Simulation summary

Q: What does r2SCAN+rVV10 give for Tl4GaSi3Te9 (space group R-3m)?
A: The calculated electronic band gap is 0.49 eV.

Q: What does G0W0 with spin-orbit coupling give for orthorhombic CaSn2O5 (space group No. 63)?
A: The calculated electronic band gap is 3.84 eV.

Q: What does DD-RSH-CAM with spin-orbit coupling give for AgAlTeSe (space group I212121)?
A: The calculated electronic band gap is 2.32 eV.

Task: estimate the DD-RSH-CAM with spin-orbit coupling result for BaTi4O9 (space group Pmmn).
Answer: calculated electronic band gap 5.61 eV
Experiment gives it a band gap of 3.7 eV.

Q: What does DFT-HSE06 give for cubic MgBe7Te8 (space group No. 216)?
A: The calculated electronic band gap is 2.73 eV.

Task: estimate the DFT-HSE06 result for orthorhombic RbKHfTaON3 (space group No. 61).
Answer: calculated electronic band gap 3.49 eV

Task: estimate the r2SCAN+U result for monoclinic mercury(II) metavanadate (space group No. 12).
Answer: calculated electronic band gap 2.58 eV

Task: estimate the DFT-HSE06 result for Al6WO12 (space group R-3).
Answer: calculated electronic band gap 4.18 eV